Task: estimate the GGA-PBEsol result for the (11-20) surface of MgCdS2 [R3m] (6.1 Å film).
Answer: CBM depth below vacuum 3.7 eV